Computed values

## rhombohedral VNi3SeS3 [R3m, No. 160]
DFT (r2SCAN) results
logarithmic volume derivative of the magnetic moment: 1.00
inverse volume compressibility: 49.7 GPa

## orthorhombic YBa2Sb2 [Ibam, No. 72]
r2SCAN+rVV10 results
logarithmic volume derivative of the magnetic moment: 1.07
inverse volume compressibility: 33.1 GPa